DFT results

[r²SCAN] SmTb(PO4)2 in I-4m2: hole mass (in the ab plane) = 2.5 m_e, hole mass (along c) = 8.3 m_e
[r2SCAN+rVV10] Ba2GaTiTe5 in Cmc21, no. 36: hole mass (along a) = 1.3 m_e, hole mass (along c) = 32 m_e
[r²SCAN] Li4Pu3AsS8 in R-3m, no. 166: hole mass (in the ab plane) = 39 m_e
[r²SCAN] PbHgF4 in I4/mcm, no. 140: hole mass (in the ab plane) = 4.3 m_e, hole mass (along c) = 2.7 m_e
[r2SCAN+U] Mg5NiO6 in C2/m, no. 12: hole mass (at 5° from a) = 5.1 m_e, hole mass (along b) = 5.8 m_e, hole mass (at 5° from the normal to the ab plane) = 23 m_e
[r²SCAN] Ca3C3Br2 in Cmcm, no. 63: hole mass (along a) = 0.76 m_e, hole mass (along c) = 5.4 m_e, hole mass (along b) = 9.1 m_e
[r²SCAN] RbNa2SbF6 in R3: hole mass (in the ab plane) = 10 m_e, hole mass (along c) = 6.9 m_e
[r2SCAN+rVV10] RuHBrCl6 in C2, no. 5: hole mass (along c) = 2.8 m_e, hole mass (normal to the bc plane) = 40 m_e, hole mass (along b) = 42 m_e